Calculated properties

We ran r²SCAN+rVV10 on HCl on GaN(10-10) where each outermost Ga holds one NH<sub>2</sub> and each outermost N holds one H (coverage 1.01 per nm², intact) (remark: at best metastable, as a reacted form is lower in r2SCAN+rVV10) and found that its adsorbate net charge from Bader analysis is -0.01 e and its change in vacuum level on adsorption is -0.19 eV. We ran ωB97X-D3(BJ) on gaseous Al(O2CH)⁻ (doublet, rearranged, anion of: (formato)aluminium) (remark: the ion is at best metastable) and found that its ZPE is 0.617 eV, its ω<sub>min</sub> (harmonic) is 96 cm-1 and its maximum harmonic wavenumber ν̃_max is 2926 cm-1. When a C atom (in C9H24HfN3; bonded to 3 H and N; one of 3 alike) of the adsorbed product of the step O-H* + Hf(NEtMe)4 → O-Hf(NEtMe)3* + HNEtMe on hydroxylated (001) face of monoclinic-phase HfO<sub>2</sub> bearing 7.6 bridging OH groups per square nanometer (coverage 0.95 per nm²) is calculated with PBEsol ΔSCF on r²SCAN+rVV10 geometries (remark: not checked against measurements; the product may have lower forms), the C 1s core-level shift relative to C bonded to 3 H and one N in gas-phase Hf(NEtMe)4 is -0.68 eV. When gaseous MoO(OH)2 (name: dihydroxooxomolybdenum) is calculated with PBE0-D3(BJ)//ωB97X-D3(BJ) (remark: not checked against measurements), the anion VDE is 1.35 eV. When the Ag–Te pair (neutral atoms, isolated) (lowest electronic state found, relative to the separate atoms) is calculated with scalar-relativistic ωB97M-V (remark: not checked against measurements), the interatomic potential energy U(r) at r = 1.4 Å is 46.53 eV, the interatomic potential energy U(r) at r = 1.5 Å is 29.54 eV, the interatomic potential energy U(r) at r = 1.6 Å is 18.49 eV, the interatomic potential energy U(r) at r = 1.8 Å is 6.423 eV, the interatomic potential energy U(r) at r = 2 Å is 1.132 eV and the interatomic potential energy U(r) at r = 2.2 Å is -1.114 eV. We ran rev-vdW-DF2//r²SCAN+rVV10 on the reaction Cl* + H* → HCl(g) (recombinative desorption) at two neighbouring top atoms (Si-Cl and Si-H) on otherwise H-passivated 4H-SiC(0001) (0.98 nm² cell) (remark: not checked against measurements; its electronic state is in doubt) and found that its reaction energy with products at infinite separation is 4.09 eV. When a surface Ru atom (bonded to 3 H and 9 Ru, and to P of the adsorbate; 0.3 Å above the adsorbate-free surface's top heavy atom) beside intact adsorbed PH3 on Ru(0001) surface with a monolayer of hydrogen adsorbed at fcc hollow sites (coverage 0.99 per nm²) is calculated with r²SCAN+rVV10, the smallest bonded Ru–H distance is 1.83 angstrom, the maximum Ru–H bond length is 1.84 angstrom, the shortest Ru–Ru bond length is 2.74 angstrom, the maximum Ru–Ru bond length is 2.86 angstrom and the d(Ru–P_ads) is 2.29 angstrom. We ran scalar-relativistic LDA on an isolated pair of neutral Te and Cs atoms (lowest electronic state found, relative to the separate atoms) (remark: not checked against measurements) and found that its interatomic potential energy U(r) at r = 0.35 Å is 10152.6 eV, its interatomic potential energy U(r) at r = 0.4 Å is 7097.7 eV, its interatomic potential energy U(r) at r = 0.45 Å is 5087.8 eV, its interatomic potential energy U(r) at r = 0.5 Å is 3745.0 eV, its interatomic potential energy U(r) at r = 0.6 Å is 2073.8 eV and its interatomic potential energy U(r) at r = 0.7 Å is 1243.5 eV. We ran r²SCAN + Landauer transport on the asymmetric 48.9° grain boundary (1 -4 0)/(-10 -2 7) (Σ51) in fluorite AuAl2 (remark: this method missed its lab check on pure metals' clean boundaries) and found that its resistance–area product (RA) is 1.23 fΩ m², its mean probability of electron backscattering into the (1 -4 0) grain for incidence from that grain is 47.7 %, its mean probability of electron backscattering into the (-10 -2 7) grain for incidence from that grain is 47.0 % and its specific Landauer conductance (per unit area) is 0.3835 ×10¹⁵ S/m². We ran r²SCAN ΔSCF on r²SCAN+rVV10 geometries on an F atom (in C2F3O2; bonded to C; one of 3 alike) of the adsorbed product of the step OH* + CF3COOH → O2CCF3* + H2O on hydroxylated (001) face of anatase-phase TiO<sub>2</sub> bearing 4.7 terminal OH groups per square nanometer (coverage 0.78 per nm²) (remark: not checked against measurements; the real surface's full reconstruction is left out; the product may have lower forms) and found that its F 1s core-electron binding energy shift (ΔCEBE) relative to F bound to C in an isolated CF<sub>3</sub>COOH molecule is -1.21 eV, its initial-state contribution to the F 1s core-level shift relative to F bonded to C in gas-phase CF<sub>3</sub>COOH is -0.14 eV and its screening contribution to the F 1s binding energy shift with respect to F bound to C in gaseous CF<sub>3</sub>COOH is -1.07 eV. When the gas-phase reaction Al(N(CH3)2)2(Me-amd) → Al(N(CH3)2)2 + Me-amd (Me-amd: N,N'-dimethylacetamidinate) is calculated with a collision-limit estimate on ωB97M(2)//PBE0-D3(BJ) with Lindemann falloff (remark: not checked against measurements), the log10 of the upper-bound first-order rate constant (s⁻¹) at 300 °C under 100 Pa of N<sub>2</sub> is -24.5. We ran ωB97M(2)//PBE0-D3(BJ) on the gas-phase reaction SiH3(OtBu) → SiH2 + tBuOH (remark: not checked against measurements) and found that its ΔH^‡(298 K), single step is 316.8 kJ mol⁻¹. When the aqueous complexation of [MoO<sub>2</sub>(OH)<sub>2</sub>(H<sub>2</sub>O)] by HF to produce [MoO<sub>2</sub>F(OH)(H<sub>2</sub>O)<sub>2</sub>] is calculated with ωB97M-V/SMD//B3LYP-D4 with 12 explicit outer waters plus a DLPNO-CCSD(T) correction found without them (remark: not checked against measurements, and ωB97M-V/SMD's mean absolute error on binding constants is 1.8 log units), the log K at 25 °C is 6.1. When the gas-phase ion-pair formation e⁻ + TaCl3(OtBu) → TaCl3⁻ + OtBu⁺ (rearranged) + e⁻ is calculated with r²SCAN-D4//ωB97X-D3(BJ) (remark: not checked against measurements; a ground state's spin is unsure), the thermodynamic energy threshold E<sub>thr</sub> at 0 K is 9.28 eV. We ran HSE06 + transition-state theory with a kT/h prefactor on a Si dangling bond (backed by two Si and one Ge, a centre of the Pb family) near the interface of SiO<sub>2</sub> on biaxially strained Si<sub>0.75</sub>Ge<sub>0.25</sub>(001) (in-plane lattice constant of Si) (0.9 Å into the Si0.75Ge0.25 from interface 1, total charge 0, reaction: Si-H + HF → Si-F + H2) (remark: one path at one site in one model; not checked against measurements) and found that its base-10 logarithm of the zero-point-corrected forward rate in s⁻¹ at 125 °C is -5.8 and its base-10 logarithm of the zero-point-corrected forward rate in s⁻¹ at 400 °C is 2.1. We ran rev-vdW-DF2//r²SCAN+rVV10 on the reaction La* + DME(g) → La(DME)* (DME = 1,2-dimethoxyethane) at a top La atom (originally bonded to 9 F) on (0001) facet of LaF<sub>3</sub> (1.33 nm² cell) (remark: not checked against measurements) and found that its reaction energy of the ligand's uptake is -1.02 eV. When the gas-phase reaction Sr(tfac)2 → Sr(tfac) + tfac (tfac: trifluoroacetylacetonato) is calculated with ωB97M(2)//PBE0-D3(BJ) (remark: not checked against measurements), the bond-breaking enthalpy at 298 K is 504.4 kJ mol⁻¹. We ran HSE06 (partly with r²SCAN force constants) on zinc-blende CdTe in F-43m and found that its maximum phonon frequency is 4.83 THz, its direction-averaged v<sub>ST</sub> is 1.56 km s⁻¹, its speed of sound of the fast TA branch averaged over all directions is 1.88 km s⁻¹ and its directionally averaged longitudinal sound velocity is 3.28 km s⁻¹. When Br on O's site in alpha-quartz SiO2 in P3221 (net spin 0 μB at charge +1 and 1 μB at charge 0) is calculated with HSE, the (+/0) charge transition level above the VBM is 5.53 eV and the (+/0) charge transition level below the CBM is 2.29 eV. We ran RPBE//r²SCAN+rVV10 on the reaction HF(g) → HF(surface, split or whole) on initially clean AlN(10-10) with 3.2 adsorbed HF molecules per nm² (0.93 nm² cell) (remark: not checked against measurements) and found that its mean differential reaction energy over the range from zero to this coverage is -3.20 eV and its average ΔE of reaction over the coverage range from 2.2 per nm² to the present coverage is -2.90 eV. We ran r²SCAN+rVV10 on the reaction Si-CH3 + HF → Si-F + CH4 of one molecule with one Si-CH3 bond in porous organosilicate glass (SiCOH) with two methyl groups to three Si (modelled as Si27C18O45H54) (at one 1.84 Å bond picked for a low transition state, with the attacked Si bonded to O at 1.62, O at 1.62, O at 1.63 and C at 1.84 Å, and the leaving C to H at 1.09, H at 1.10, H at 1.10 and Si at 1.84 Å at angles of 110°, 111° and 111° to the bond, in the product) (remark: the glass is a bond-switching model) and found that its d(Si–F) between the attacked atom and the F from the molecule is 1.59 angstrom. When the aqueous cleavage of the Si-O bond of SiF2-O in the ring SiF2O(SiH2O)4 (a cluster model of SiO2) by HF2⁻ (3 further explicit waters, etchant at 1 mol/L, associative path) is calculated with LC-ωPBE-D3(BJ)/SMD//B3LYP-D4 (remark: this method missed its lab check; the change with temperature is unreliable), the log10 of the Eyring rate constant per bond (s⁻¹) at 80 °C and 1 M etchant is 6.2. When unsaturated Si bond on an Si atom bonded to one Ge, one O and one Si near the interface of HfO<sub>2</sub>/SiO<sub>2</sub> on Si<sub>0.5</sub>Ge<sub>0.5</sub>(001) with the in-plane lattice constant of Si (0.7 Å into the Si0.5Ge0.5 from interface 1, the upper (001) face of Si0.5Ge0.5 against SiO2, total charge 0, reaction: Si• + H2O → Si-OH + H) is calculated with HSE06 + transition-state theory with a kT/h prefactor (remark: one path at one site in one model; the molecule starts bonded to another atom; the released atom ends up bonded, not free; not checked against measurements), the base-10 logarithm of the zero-point-corrected forward rate in s⁻¹ at 125 °C is -12.9 and the base-10 logarithm of the zero-point-corrected forward rate in s⁻¹ at 400 °C is -2.1. When an In atom (bonded to 6 O; 3.46 Å from the defect) at interstitial H (charge -1; as H on metal; nearest metals In at 1.7 Å, In at 2.2 Å, Zn at 2.3 Å, Zn at 3.4 Å and In at 3.5 Å) in In-Ga-Zn oxide (amorphous, 10:1:1 metal atomic ratio) is calculated with r²SCAN (remark: such values missed their lab check, which had only other elements; a learned potential made the glass; usually not the lowest form at this charge; includes a lasting rearrangement of the glass), the QCC C_Q for In-115 is 185 MHz and the quadrupolar asymmetry parameter η<sub>Q</sub> is 0.68.